Q: What does r2SCAN+U give for CuNiV2O6 (P1, triclinic)?
A: The atomic volume is 10 Å^3/atom.